First-principles data

a Ge dangling bond (backed by three Ge) near the interface of GeO2 on Ge(001), 0.8 Å into the Ge from interface 1 by HISS (remark: one site in one model; the same calculation in HSE06 failed its lab check on Si and SiC) -> Fermi energy relative to the Ge VBM at which charge states 0 and -1 are equally stable 0.32 eV